With r2SCAN+SOC, we obtain for Ag$_2$HgGeSe$_3$Te (space group No. 8) (under an applied pressure of 3 GPa) a volume of 26 Å³ per atom.
With PET-MAD-S 1.6 (machine-learned potential), we obtain for LuNi2B2C (space group I4/mmm) (+0.5% uniaxial strain along [001]) an energy relative to the unstrained cell of 0.174 meV/atom and a uniaxial stress, positive in tension of 1.091 GPa.
With PBEsol, we obtain for Ru$_3$RhSn$_8$ (space group No. 89) a volume of 19 Å³ per atom.
Calculations on MnSiO$_3$ (space group No. 148) (same cell size and shape as MnGeO$_3$) with r2SCAN yield a calculated band gap of 3.2 eV.